Calculated properties

A surface Si atom (bonded to 3 N, and to As of the adsorbate; 0.3 Å below the adsorbate-free surface's top heavy atom) beside intact adsorbed AsH3 on bare (0001) β-Si3N4 (surface coverage 0.67 nm⁻²) was studied in HSE06 ΔSCF on r2SCAN+rVV10 geometries (remark: its lab check passed, but had no case like this; the surface is metastable, as it has a lower form; at best metastable, as a reacted form is lower), where its core-level Si 2p3/2 binding energy (from the vacuum level of the adsorbate-free surface, calibrated to one measured line) equals 106.83 eV and its core-level Si 2p3/2 binding-energy shift (relative to the substrate's own line) equals 0.02 eV.
The band of the rock of CH3 bonded to Ga (mixed with the bend of SiH bonded to three Si; the 3rd highest in wavenumber of 3 such; one mode per cell) at the reacting site after the step Ga(CH3)3(g) → Ga(CH3)2* + CH3* (at two bonded surface atoms (bare Si and bare Si)) on (110)-oriented silicon with hydrogen surface termination outside the reaction site (1.3 nm² per periodic cell) was studied in r2SCAN+rVV10 (remark: not checked against measurements; the product may have lower forms), where its infrared intensity (per cell, field normal to the surface) equals 0.1 km/mol.
Within r2SCAN+rVV10, the reaction Sn-O + NH3 → Sn-NH2 + H-O of one molecule with one Sn-O bond in amorphous phase of SnO2 (one typical site with d(Sn–O) = 2.12 Å, CN(attacked Sn) = 6 O, CN(leaving O) = 4 Sn, ∠Sn–O–Sn = 95°, 100° and 117° to this bond) (remark: not checked against measurements; a learned potential made the glass; other bonds change too; the search is unsure in glasses with a metal) is found to have an energy of the molecule beside the bond before it reacts (relative to the free gas and the empty glass) of 1.71 eV.
anatase TiO2 with 1 C for Ti in 16 formula units (stress-free, space group P1) was studied in r2SCAN+rVV10 (remark: not checked against measurements), where its effective coordination number of C equals 3, its largest displacement of C from its ideal site equals 1.14 Å and its largest displacement of O from its ideal site equals 0.44 Å.
tantalum at the coincidence-lattice interface of rhodium (111) with the nitrogen-terminated (111) face of TiN (interfacial solute density of one atom per 1.00 nm², 16:13 surface cells in coincidence at 13.9°, TiN side strained by -0.4% and -0.4%) was studied in r2SCAN (remark: this method missed its lab check; an idealized interface, with no sites tried inside the TiN; the host has moments that may be an artifact), where its Rice-Wang change in the work of separation per solute atom (negative if embrittling) (solute on the TiN fracture surface) equals 1.02 eV and its change in the work of separation per area (solute on the TiN fracture surface) equals 0.16 J/m².
The Ga-H pair (Ga_As–H_i) in gallium(III) arsenide (lowest formation energy configuration for each q) was studied in HSE06, where its lowest principal value of the elastic dipole (positive if it expands the crystal) (charge 0) equals 1.1 eV, its middle principal value of the elastic dipole (positive if it expands the crystal) (charge 0) equals 7.5 eV and its highest principal value of the elastic dipole (positive if it expands the crystal) (charge 0) equals 7.8 eV.
Cu diffusion along the coincidence interface of Ru(0001) with Ta-terminated WC-type TaN(0001) (16:13 lattice match, 13.9° rotation, strains of 2.2% and 2.2% in TaN) was studied in r2SCAN (remark: this method missed its lab check; an idealized interface; metastable, as the host can rebuild around the defect), where its segregation energy from its most stable site in bulk Ru (negative if bound) equals -0.74 eV.
Within HSE06 ΔSCF on r2SCAN geometries, an O atom (neighbours In at 2.13 Å (which has 4 O), In at 2.21 Å (5 O), In at 2.38 Å (6 O), In at 2.40 Å (5 O); 2.5 Å from the defect) at an O vacancy (charge +2; the missing O was bonded to 4 In; nearest metals In at 2.3 Å, In at 2.5 Å, In at 2.5 Å, In at 3.1 Å and In at 3.6 Å) in amorphous InGaZnO_x (In/Ga/Zn molar ratio 10/1/1) (remark: not checked against measurements; a learned potential made the glass; without the cell's charged background, about 0.2 eV higher per unit of positive charge) is found to have a core-level O 1s binding-energy shift (relative to its element's mean in the defect-free film) of 0.43 eV.
CHOH adsorbed on Ru(0001) precovered with 0.6 cymene per nm² (1.59 nm² cell, cymene: p-cymene) was studied in rev-vdW-DF2 (remark: an adsorbed state may be short-lived), where its net Bader charge on the adsorbate equals -0.43 e, its work function change on adsorption equals -0.15 eV and its highest harmonic wavenumber of the adsorbate equals 3495 cm-1.
Nb migration by the vacancy mechanism in Hf in P63/mmc (on Hf's site, paired with a vacancy of Hf) was studied in r2SCAN (remark: this method missed its lab check on differences between solutes), where its activation energy of diffusion with equilibrium vacancies equals 3.23 eV and its activation energy of diffusion at a fixed vacancy concentration equals 0.71 eV.
Within rev-vdW-DF2, the band of the O-H stretch of hydrogen-bonded OH bonded to Si (one mode per cell) at the reacting site after the step Zn-O-H* + Hf(NMe2)4 → Zn-O-Hf(NMe2)3* + HNMe2 (earlier: ZnMe2 binds at O-H and loses Me as CH4, then H2O replaces the grafted group's Me with OH, releasing CH4) on α-cristobalite SiO2(101) with 4.9 single silanols per nm² (1.6 nm² cell) (remark: not checked against measurements; the product may have lower forms) is found to have an infrared intensity (per cell, field normal to the surface) of 840 km/mol.
Within rev-vdW-DF2 on r2SCAN+rVV10 geometries, the reaction Si-C + H2S → Si-SH + H-C of one molecule with one Si-C bond in hydrogenated amorphous silicon-carbon alloy (a-SiC:H) with 42 at.% H (model composition Si40C44H60) (attack at Si in 4-fold C coordination, breaking a typical 1.88 Å bond to C, which has 2 H and 2 Si nearest neighbors and bond angles of 107°, 108° and 111° with that bond) (remark: not checked against measurements; the glass is a bond-switching model) is found to have an energy of the molecule beside the bond before it reacts (relative to the free gas and the empty glass) of -0.21 eV.
gaseous Ti(iPr)(OMe)3 (name: isopropyltrimethoxotitanium) was studied in binary-encounter-Bethe (BEB) theory on G0W0 levels//ωB97X-D3(BJ) (remark: not checked against measurements), where its peak total electron-impact ionization cross section equals 28.2 Å² and its electron energy at the peak of the ionization cross section equals 78 eV.
Within r2SCAN ΔSCF on r2SCAN+rVV10 geometries, a Sn atom (in ClSn; bonded to Cl, and to Ta of the surface) of reacted SnCl4 (split into Cl2Sn (on Ta) and 2 × Cl (on Ta)) on clean cubic TaN(100) in a distorted geometry (surface coverage 0.65 nm⁻²) (remark: not checked against measurements; the thin slab distorts; the surface is metastable, as it has a lower form; the slab is probably too thin, so it may be 0.4 eV off; other products may be lower) is found to have a core-level Sn 3d5/2 binding-energy shift (relative to Sn bonded to 4 Cl in gaseous SnCl4, after adding the adsorbate-free surface's work function) of -6.05 eV, an initial-state part of the Sn 3d5/2 shift (relative to Sn bonded to 4 Cl in gaseous SnCl4, after adding the adsorbate-free surface's work function) of -3.31 eV and a final-state (screening) part of the Sn 3d5/2 shift (relative to Sn bonded to 4 Cl in gaseous SnCl4, after adding the adsorbate-free surface's work function) of -2.74 eV.
Within harmonic transition-state theory on r2SCAN+rVV10//rev-vdW-DF2, the reaction Al(CH3)2(Cp)* → Al(CH3)(Cp)* + CH3* on Al/Ir-terminated IrAl(110) (remark: the same calculation in rev-vdW-DF2 missed its lab check on barriers; an adsorbate's ring lies on the surface, and has nearly left its metal; close to its periodic image, so may depend on the cell's size) is found to have a log10 of the forward rate constant in s⁻¹ (200 °C) of 10.7, a log10 of the forward rate constant in s⁻¹ (300 °C) of 11.1, a log10 of the forward rate constant in s⁻¹ (400 °C) of 11.4 and a log10 of the backward rate constant in s⁻¹ (300 °C, per site at unit coverages) of 7.7.
CH3NCH* → CH3N* + CH* on Co/Si-terminated CoSi2(110) was studied in optB88-vdW//rev-vdW-DF2 (remark: the same calculation in rev-vdW-DF2 missed its lab check), where its activation barrier from the adsorbed reactant equals 1.04 eV.
Within LAK + Landauer transport, the Cu impurity in a Σ3 [1-10](112) symmetric tilt boundary of FCC Al (substitutional (Al replaced), solute loading 5.12 atoms per nm²) (remark: the same calculation in r2SCAN missed its lab check on pure metals' clean boundaries; may not be converged) is found to have a specific resistance added to the clean boundary's of 0.073 fΩ m², a specific resistance of 0.423 fΩ m², a mean electron reflection probability of 37.0 % and a Landauer conductance per area of 0.8732 ×10¹⁵ S/m².
an extra Ir atom in amorphous WO3 (charge +2, Fermi level at mid-gap, mean over cells' lowest sites) was studied in HSE06 on r2SCAN geometries (remark: not checked against measurements; a learned potential made the glass; the glass settled further in some cells; charge or spin leaves the guest in some cells), where its solution energy (against a free Ir atom) equals -7.54 eV.
Within r2SCAN, migration of the As interstitial in hafnon (hafnium orthosilicate) (path: the lowest for long-range travel, charge +3) (remark: a rival form or path lies close; not checked against measurements) is found to have a migration barrier at a hydrostatic volume change of -1.5% of 1.445 eV, a migration barrier at a hydrostatic volume change of +1.5% of 1.504 eV, a migration barrier at -2% biaxial strain in the (001) plane of 1.256 eV, a migration barrier at +2% biaxial strain in the (001) plane of 1.642 eV, a migration barrier at -1% strain under uniaxial stress along [100] in the most favourable orientation of 1.411 eV and a migration barrier at +1% strain under uniaxial stress along [100] in the most favourable orientation of 1.495 eV.
Ni incorporated on the Si sublattice (Ni_Si) in sinoite (disilicon dinitride oxide) (charge -1, spin 3/2, about C1 symmetry, nucleus: N with 2 Si at 1.68 Å and 1 Ni at 1.87 Å, 1.87 Å from the atom with the most spin) was studied in HSE06, where its isotropic ¹⁴N hyperfine coupling a equals 10.9 MHz, its axial ¹⁴N hyperfine coupling b (A∥ = a + 2b) equals 2.16 MHz, its quadrupole coupling eQVzz/h of ¹⁴N equals -1.65 MHz, its field-gradient asymmetry η equals 0.16, its net spin on the atom (in its Voronoi cell) equals 0.191 electrons and its net s spin on the atom (in its PAW sphere) equals 0.013 electrons.
Within RPBE, N diffusion along the Σ13 (320)[001] symmetric tilt grain boundary in fcc Cu (remark: the same calculation in r2SCAN missed its lab check) is found to have a segregation energy from its most stable site in bulk Cu (negative if bound) of -0.59 eV.
Within ωB97M-V//ωB97X-D3(BJ), the protolysis reaction HfI4(g) + HN(CH3)2(g) → Hf(N(CH3)2)I3(g) + HI(g) (remark: this method missed its lab check on activation energies) is found to have an activation enthalpy at 298 K (from separated reactants, singlet path) of 46.4 kJ/mol.
Within harmonic transition-state theory on r2SCAN+rVV10//rev-vdW-DF2, the reaction SiH4* + I* → SiH3* + HI* on Si-terminated Mo3Si(110) precovered with 5.9 I per nm² (1.35 nm² cell) (remark: the same calculation in rev-vdW-DF2 missed its lab check on clean surfaces' barriers) is found to have a log10 of the forward rate constant in s⁻¹ (200 °C, per site at unit coverages) of -1.1, a log10 of the forward rate constant in s⁻¹ (300 °C, per site at unit coverages) of 0.8 and a log10 of the forward rate constant in s⁻¹ (400 °C, per site at unit coverages) of 2.2.
gaseous ZrCl2(OH)2 (name: dichlorodihydroxozirconium) was studied in binary-encounter-Bethe (BEB) theory on G0W0 levels//ωB97X-D3(BJ) (remark: not checked against measurements), where its electron-impact ionization rate coefficient (Maxwellian electrons, kT = 2 eV) equals 2.6e-16 m³/s, its electron-impact ionization rate coefficient (Maxwellian electrons, kT = 3 eV) equals 2.6e-15 m³/s, its electron-impact ionization rate coefficient (Maxwellian electrons, kT = 5 eV) equals 1.9e-14 m³/s and its electron-impact ionization rate coefficient (Maxwellian electrons, kT = 10 eV) equals 1e-13 m³/s.
Within r2SCAN+rVV10, a Si dangling bond (backed by three Si, a centre of the Pb family) near the interface of SiO2 on Si(110) (0.9 Å into the Si from interface 1, total charge 0, reaction: Si• + H2S → Si-SH + H) (remark: one path at one site in one model; the bonds that change differ from those named; the released atom ends up bonded, not free; the products have a lower arrangement; not checked against measurements) is found to have an energy of the final state relative to the neutral dangling bond alone and H2S in the gas of 0.06 eV.
Within PBEsol ΔSCF on r2SCAN+rVV10 geometries, a surface O atom (bonded to 2 Ti, and to Al of the adsorbate; level with the adsorbate-free surface's top heavy atom) beside intact adsorbed AlEt3 on clean anatase TiO2(101) (surface coverage 0.86 nm⁻²) (remark: its lab check passed, but had no case like this; at best metastable, as a reacted form is lower) is found to have a core-level O 1s binding energy (from the vacuum level of the adsorbate-free surface, calibrated to one measured line) of 535.93 eV and a core-level O 1s binding-energy shift (relative to the substrate's own line) of 0.26 eV.
A Ga atom (neighbours O at 1.97, 1.97, 2.00 and 2.16 Å; nearest metal Zn at 2.93 Å; 1.99 Å from the defect) with the most spin in its sphere at an O vacancy holding one H (charge 0; as H on metal; the missing O was bonded to 1 In, 1 Ga and 1 Zn; nearest metals Zn at 1.7 Å, Ga at 2.0 Å, In at 2.6 Å, Ga at 3.1 Å and Ga at 3.3 Å) in amorphous In-Ga-Zn oxide (In:Ga:Zn = 1:2:1) was studied in HSE06 on r2SCAN geometries (remark: not checked against measurements; a learned potential made the glass; it may ionize in a larger cell; this method's Ga and In couplings were 30 to 70% too small in two measured radicals; the isotropic part lacks core polarization; this form is never the stable one in HSE06), where its isotropic ⁶⁹Ga hyperfine coupling equals 3299 MHz, its principal ⁶⁹Ga hyperfine value (smallest in size) equals 3235 MHz, its principal ⁶⁹Ga hyperfine value (middle in size) equals 3236 MHz and its principal ⁶⁹Ga hyperfine value (largest in size) equals 3426 MHz.
Ta incorporated on the Mg sublattice (Ta_Mg) in normal spinel magnesium aluminum oxide was studied in r2SCAN, where its Bader charge of the Ta atom (defect charge +3) equals 2.92 e, its Bader charge of the Ta atom (defect charge +2) equals 2.51 e, its Bader charge of the Ta atom (defect charge +1) equals 2.03 e, its Bader charge of the Ta atom (defect charge 0) equals 1.46 e and its Bader charge of the Ta atom (defect charge -1) equals 0.87 e.
Within ωB97X-D3(BJ), the pre-reactive complex for gas-phase ligand exchange between ZrH2Cl2 and AlH3 to form ZrH3Cl and AlH2Cl (multiplicity: singlet) is found to have a Zr-Cl distance (bond that the reaction breaks) of 2.34 Å, a Zr-Cl Mayer bond order (bond that the reaction breaks) of 1.10, a Al-H distance (bond that the reaction breaks) of 1.70 Å, a Al-H Mayer bond order (bond that the reaction breaks) of 0.55, a Zr-H distance (bond that the reaction forms) of 2.03 Å and a Zr-H Mayer bond order (bond that the reaction forms) of 0.41.
the gas-phase ligand exchange ZrCl4 + BBr3 → ZrBrCl3 + BBr2Cl was studied in ωB97M-V//ωB97X-D3(BJ) (remark: not checked against measurements), where its transition-state enthalpy at 298 K (relative to the separated reactants, singlet path, step 1 of 2) equals 7.3 kJ/mol.
Within r2SCAN+rVV10, the ligand transfer F* + SiF3Cl → Cl* + SiF4, which hands Cl to a top Zn atom (originally bonded to 4 F and 1 O) on fluorinated w-ZnO(10-10) (11.9 F/nm²) (1.34 nm² slab cell) (remark: not checked against measurements; other bonds change too; the surface is metastable, as it has a lower form) is found to have a reaction energy (from the separated reactants to the adsorbed products, before desorption) of -1.05 eV.
A C atom (bonded to 2 O and C, and to C of the surface) of intact adsorbed acetic acid on bare 4H-SiC(11-20) (coverage 0.93 per nm²) was studied in r2SCAN+rVV10 (remark: at best metastable, as a reacted form is lower), where its shortest bond length C-O equals 1.40 Å, its longest bond length C-O equals 1.45 Å, its bond length C-C equals 1.51 Å, its bond length C-C (to the surface) equals 1.59 Å and its height above the adsorbate-free surface's top heavy atom equals 1.4 Å.